First-principles data

Crystal; Space group; Case; Theory; Result
cubic RbBiO₃; Pm-3m, #221; -2.4% [110] uniaxial strain, lateral dimensions fixed; GGA-PBEsol; "average nearest-neighbor distance ⟨dNN⟩ 2.279 Å; minimum first-shell coordination distance d_min of Bi 2.107 Å; first-shell Bi bond distance (max.) 2.132 Å"
eta-AuSn₄; Ccce, #68; with the lattice vectors of PtSn₄; GGA-PBE; "average nearest-neighbor distance ⟨dNN⟩ 2.856 Å; average distance from the Au site to its 8 nearest neighbors 2.879 Å"
PbFCl-type neodymium oxychloride; -; +1.5% [100] uniaxial strain, lateral dimensions fixed; GGA-PBEsol; "average nearest-neighbor distance ⟨dNN⟩ 2.555 Å; minimum first-shell coordination distance d_min of Cl 3.075 Å; first-shell Cl bond distance (max.) 4.016 Å"
rhombohedral SnSi₅C₆; R3, #146; +1.6% (0001) biaxial strain, out-of-plane dimension fixed; GGA-PBEsol; "average nearest-neighbor distance ⟨dNN⟩ 1.924 Å; minimum first-shell coordination distance d_min of Sn 2.122 Å; first-shell Sn bond distance (max.) 2.142 Å"
orthorhombic IrPtCu₉Al; Imm2, #44; -4.5% (001) biaxial strain, out-of-plane dimension fixed; DFT-LDA; "average nearest-neighbor distance ⟨dNN⟩ 2.442 Å; minimum first-shell coordination distance d_min of Pt 2.480 Å; first-shell Pt bond distance (max.) 2.536 Å"
hexagonal Ti₂Cr₂AlN₃; P6₃mc, #186; -4.5% (0001) biaxial strain, out-of-plane dimension fixed; GGA-PBE; "average nearest-neighbor distance ⟨dNN⟩ 2.076 Å; minimum first-shell coordination distance d_min of Al 2.643 Å; first-shell Al bond distance (max.) 2.851 Å"
ZrSSe; -; atomically thin sheet; GGA-PBE; "average nearest-neighbor distance ⟨dNN⟩ 2.616 Å; thickness t measured between outermost atomic centres 3.030 Å; a-axis lattice constant 3.740 Å; average distance from the Zr site to its 6 nearest neighbors 2.640 Å"
tetragonal ordered Sr₀.₅Ca₀.₅HfO₃; P4/mmm, #123; with the lattice vectors of SrCaTi₂O₆; DFT-LDA; "average nearest-neighbor distance ⟨dNN⟩ 2.073 Å; average distance from the Hf site to its 6 nearest neighbors 1.916 Å"
tetragonal ordered Sr₀.₅Ca₀.₅RuO₃; I-42m, #121; +1% (001) biaxial strain, out-of-plane dimension fixed; GGA-PBE; "average nearest-neighbor distance ⟨dNN⟩ 2.105 Å; minimum first-shell coordination distance d_min of Ca 2.432 Å; first-shell Ca bond distance (max.) 2.432 Å"
tetragonal GeScGaTe₄; I-4m2, #119; with the lattice vectors of GeScSbTe₄; GGA-PBE; "average nearest-neighbor distance ⟨dNN⟩ 2.969 Å; average distance from the Ga site to its 6 nearest neighbors 3.013 Å"
orthorhombic ordered Hf₀.₅Ti₀.₅O₂; Pmmm, #47; [001]–[100] shear strain: +6.75%; r²SCAN; "average nearest-neighbor distance ⟨dNN⟩ 1.988 Å; minimum first-shell coordination distance d_min of Hf 2.015 Å; first-shell Hf bond distance (max.) 2.083 Å"
trigonal TiSSe; P3m1, #156; with the lattice vectors of HfSSe; rev-vdW-DF2; "average nearest-neighbor distance ⟨dNN⟩ 2.515 Å; average distance from the Ti site to its 6 nearest neighbors 2.544 Å"